Calculated properties

r2SCAN+rVV10 run on pristine Cu(111), reaction [C4H9S]* + MoCl5 → Cl* + [C4H9S]MoCl4 at a full inhibitor layer of butanethiol (bound by BuSH → C4H9S* + ½ H2; 6.1 per nm²), less one molecule per cell,, surface cell area 1.48 nm² (remark: not checked against measurements; the top may be a constrained point on the way into the layer) finished: energy of the transition state with respect to the separated reactants = -1.52 eV
r²SCAN run on periclase (MgO), As interstitial defect, lowest-energy structure on the migration pathway (remark: not checked against measurements) finished: relaxation volume in charge state -1 with the Fermi level at the valence band maximum = 40.4 Å^3, Ω_rel for q = -1 with EF at the conduction-band minimum = 30.6 Å^3
PBE0-D3(BJ)/SMD//B3LYP-D4 run on Ge–H bond rupture by F⁻(aq) in the Ge model cluster GeH(GeH3)2–H, 6 extra explicit H2O, [etchant] = 1 M, direct route, no adduct (remark: this method missed its lab check; the change with temperature is unreliable; ωB97M-V's barriers for Ge and SiGe are far above those from measured etch rates) finished: log10(k_Eyring/s⁻¹) per bond at 80 °C with 1 mol/L etchant = -11.4
GGA-PBEsol run on wurtzite ZnO containing 8.33 at.% beryllium relative to total cations, (0001) film, equibiaxial strain -2%, one SQS realization, cell contents Zn44Be4O48 (remark: not checked against measurements) finished: piezoelectric coupling coefficient kt^2 = 3.9 %
rev-vdW-DF2 run on two-quintuple-layer α-In2Se3 slab with stacking sequence AcBbA-BcCaB and both tetrahedral sides adjoining the van der Waals gap, compressed along the stacking direction at 1 GPa, stacking written bottom first, anions in caps (remark: not checked against measurements; a layer's own planes slip at some shifts, so it may keep its form only by symmetry) finished: valence-band maximum (VBM) vs. vacuum above the slab = -6.498 eV, conduction band edge with respect to the vacuum level above the slab = -6.039 eV
RPBE-D3//r2SCAN+rVV10 run on SiMe2(OMe)2 adsorbed on hydroxylated α-Al2O3(0001), with 15.3 bridging OH per nm², not dissociated, surface concentration 0.73E14 cm-2 (remark: not checked against measurements) finished: adsorption energy (negative if bound) = -0.83 eV
HSE run on diamond cubic Si in No. 227, substitutional As next to substitutional Pt, charge 0, spin 1/2, about Cs symmetry, nucleus: Si with 4 Si at 2.35 to 2.36 Å, 5.95 Å from the atom with the most spin, mean of 2 alike (remark: the isotropic part lacks core polarization) finished: ²⁹Si HFC Axx (principal value of smallest magnitude) = -25.8 MHz, middle principal silicon-29 HFC value by magnitude = -26.5 MHz, ²⁹Si principal hyperfine coupling constant of largest magnitude = -39.3 MHz
B2GP-PLYP-D3(BJ)//ωB97X-D3(BJ) run on the gas-phase dissociative ionization e⁻ + SnMeCl3 → SnCl3⁺ + CH3 + 2 e⁻ (remark: not checked against measurements) finished: thermochemical onset at 0 K = 11.53 eV
PBEsol at r2SCAN's lattice run on beta-Si3N4 in P63/m, Ge on Si's site next to P on Si's site, charge +1, C1 symmetry finished: ⟨d(P–N)⟩ over 4 N neighbors of the defect P = 1.658 Å
B2GP-PLYP-D3(BJ)//ωB97X-D3(BJ) run on the gas-phase ion-pair formation e⁻ + Se(SiH3)Cl → Se(SiH3)⁺ + Cl⁻ + e⁻ (remark: not checked against measurements) finished: thermochemical onset at 0 K = 8.00 eV
PBE0-D3(BJ) run on gaseous Bi(OSiMe3)3 finished: molecular dipole = 1.99 D, orbital energy of the HOMO = -7.54 eV, calculated HOMO-LUMO separation = 6.74 eV, ZPVE = 905.7 kJ mol⁻¹, molar entropy under standard conditions of pressure, 298 K = 767 J/(mol K), harmonic wavenumber of the strongest infrared band = 900 cm^-1
r2SCAN+rVV10 run on Al in place of Hf paired with a vacancy of O at the 180° domain wall on (010) in polar orthorhombic (Pca21) Hf0.5Zr0.5O2, with the tetragonal pattern kept and the polar layers in register, cations ordered in planes that alternate along c, charge +1, defect at (0, 0, 0) and (-0.25, -0.25, -0.25) of the non-polar parent's cell, 3-fold O site, one defect per 53 Å² of wall finished: distance from Al to its nearest bonded neighbour at the lowest-energy domain-wall site = 1.82 Å, Bader charge on Al at the lowest-energy domain-wall site = 2.58 e, minimum Al bond length in the lower-energy domain = 1.82 Å, Al Bader charge in the more stable domain = 2.59 e
r2SCAN+rVV10 run on porous organosilicate glass (SiCOH) with two methyl groups to three Si (modelled as Si27C18O45H54), reaction Si-O + HBr → Si-Br + H-O of one molecule with one Si-O bond, at one 1.64 Å bond picked for a low transition state, with the attacked Si bonded to 3 O and 1 C, and the leaving O to 2 Si at an angle of 133° to the bond, at the transition state (remark: the glass is a bond-switching model) finished: Bader charge on the attacked Si atom = 3.01 e, Bader effective charge of the departing O atom = -1.56 e, Bader charge q of the Br from the incoming molecule = -0.68 e, Bader charge on the transferred H atom = 0.66 e
scalar-relativistic MP2 run on an isolated pair of neutral B and Ne atoms, lowest electronic state found, relative to the separate atoms (remark: not checked against measurements) finished: interatomic potential at 0.25 Å = 793.5 eV, interatomic potential at 0.3 Å = 556.2 eV, interatomic potential at 0.4 Å = 301.8 eV, interatomic potential at 0.45 Å = 221.0 eV, interatomic potential at 0.5 Å = 161.8 eV, interatomic potential at 0.6 Å = 87.54 eV
r2SCAN on r2SCAN+rVV10 geometries run on bare W(110) surface, surface W atom (bonded to 10 W, and to P of the adsorbate; level with the adsorbate-free surface's top heavy atom; one of 2 alike) beside reacted PH3 (split into HP (on W) and 2 × H (on W)), surface coverage 0.88 nm⁻² (remark: other products may be lower) finished: Bader charge on W in the ground state = 0.11 e, q_Bader(W) with the core hole (hole charge included) = -0.49 e, spread of initial-state W 4f7/2 binding-energy shifts over like sites (maximum minus minimum) = 0.23 eV
ωB97M-V//ωB97X-D3(BJ) run on the gas-phase dissociation ZrCp(NMe2)2⁺ → Zr(NMe2)2⁺ + Cp (remark: not checked against measurements) finished: 0 K dissociation energy = 4.72 eV